Simulation summary

Q: What does r2SCAN give for neutral H in an interstitial position in CaLa₆Te₈ [I4/mmm, tetragonal] (30-site supercell)?
A: The largest shift of a host atom is 0.331 Å.